{"compound": "Sc2Ge2Te5", "space_group": "P-3m1", "system": "-3% [1-100] uniaxial strain", "method": "B3LYP", "calculated band-gap energy [eV]": 1.29}
{"compound": "AgNbN2", "space_group": "R-3m", "method": "PET-OMat-S (machine-learned potential)", "volume [Å3/atom]": 12.8}
{"compound": "VCoSi", "space_group": "F-43m", "system": "+3% biaxial strain in the (001) plane", "method": "DFT (PBEsol)", "calculated minimum direct band gap [eV]": 0.756}
{"compound": "MgIn", "space_group": "P-6m2", "method": "CHGNet 0.3.0 (machine-learned potential)", "remark": "without LO-TO splitting", "highest-frequency Γ mode without LO–TO splitting [cm^-1]": 119}
{"compound": "Mn6Ga2CN", "space_group": "P4/mmm", "method": "PET-OMat-S (machine-learned potential)", "lowest optical phonon frequency at Γ (imaginary shown as negative) [cm^-1]": 112.8}
{"compound": "Ga2AlBN4", "space_group": "P3m1", "method": "r2SCANh", "calculated minimum direct band gap [eV]": 3.753}
{"compound": "Na2VO3", "space_group": "Cmc21", "system": "constrained to the Na2SiO3 lattice", "method": "r2SCAN meta-GGA", "magnetic moment [Bohr magnetons per atom]": 0.17}
{"compound": "VS2", "system": "sheet", "method": "r2SCAN meta-GGA", "spin polarisation of the electronic states near the Fermi level [%]": -11.21}
{"compound": "CsLiO", "space_group": "Cmcm", "method": "DFT (PBEsol)", "volume [Å3/atom]": 25.3}
{"compound": "Ag2CoSn", "space_group": "P4/nmm", "system": "+1.2% shear, axes [001] and [110]", "method": "DFT-LDA", "density of electronic states g(E) within roughly 0.2 eV on either side of the Fermi level [states/eV per atom]": 0.471, "strain energy [meV per atom]": 0.249, "shear component of the stress tensor [GPa]": 0.455}
{"compound": "Cd2ZnS3", "space_group": "I-4m2", "method": "Stillinger-Weber (force field)", "volume [Å3/atom]": 23.0}
{"compound": "LaSbIn2O6", "space_group": "P-3m1", "system": "pressure: 6 GPa", "method": "PET-OMAD-S (machine-learned potential)", "volume [Å3/atom]": 14.6}
{"compound": "Mg2TiHfO6", "space_group": "R3", "method": "MS2", "calculated minimum direct band gap [eV]": 4.240}
{"compound": "TaReS2Se2", "space_group": "P3m1", "method": "PBE+D3(BJ)", "crystal density [g cm⁻³]": 8.553, "avg. NN distance rNN [Å]": 2.467, "length of lattice vector a [Å]": 3.323, "c-axis lattice parameter [Å]": 11.96, "average Ta-site bond length (6 nearest neighbors) [Å]": 2.521}
{"compound": "ordered GeS0.25Se0.75", "space_group": "Pm", "method": "GLLB-SC", "remark": "doubtful", "directionally averaged hole effective mass (harmonic mean) [m_e]": 0.642}
{"compound": "TiSeN2S", "space_group": "I-4m2", "system": "constrained to the ZrSeN2S lattice", "method": "DFT (PBEsol)", "avg. NN distance rNN [Å]": 2.137, "average Ti-site bond length (4 nearest neighbors) [Å]": 2.009}